First-principles data

MS-PBEl predicts that a two-dimensional crystal of Sb2Te5 [C2/m, no. 12] (1L) has a VBM depth below vacuum of 5.19 eV.

r²SCAN gives CuBa2O2IBr [I4mm, no. 107] a crystal density of 5.654 g cm⁻³, a mean nearest-neighbor separation of 2.633 Å and an avg. distance from I to its 5 NNs of 3.526 Å.